α-aluminium oxide (R-3c), C–Mg complex (C_{Al}–Mg_{Al}), charge +2, spin 1, about C1 symmetry, nucleus: O with 2 Al at 1.85 to 1.90 Å and 1 Mg at 1.97 Å, with the most spin by r2SCAN on HSE06 geometries (remark: in a test radical the isotropic part was over 25% off the all-electron value) -> isotropic ¹⁷O HFCC -46.5 MHz, anisotropic ¹⁷O hyperfine coupling constant b (A∥ = a + 2b) -56.7 MHz
monoclinic zirconium oxide, La–Si complex (La_{Zr}–Si_{Zr}), charge 0, spin 1/2, about C1 symmetry, nucleus: O with 1 O at 2.13 Å and 3 Zr at 2.19 to 2.27 Å, with the most spin by r2SCAN on HSE06 geometries (remark: a lower, rearranged state exists; in a test radical the isotropic part was over 25% off the all-electron value) -> isotropic ¹⁷O HFCC -102 MHz, anisotropic ¹⁷O hyperfine coupling constant b (A∥ = a + 2b) -105 MHz
polar orthorhombic hafnium dioxide (Pca2_1), N–N complex (N_{O}–N_{O}), charge +1, spin 1/2, on the O site with 3 Hf at a mean 2.10 Å and the O site with 3 Hf at a mean 2.10 Å, about C1 symmetry, nucleus: O with 4 Hf at 2.11 to 2.25 Å, 3.14 Å from the atom with the most spin by r2SCAN on HSE06 geometries (remark: the electron may be partly the host's own; in a test radical the isotropic part was over 25% off the all-electron value) -> isotropic ¹⁷O HFCC -4.27 MHz, anisotropic ¹⁷O hyperfine coupling constant b (A∥ = a + 2b) -1.63 MHz